DFT results

crystal & symmetry & method & volume [Å³ per atom] \\
\hline
CrSCl & Pmmn & r2SCAN+rVV10 & 19.8 \\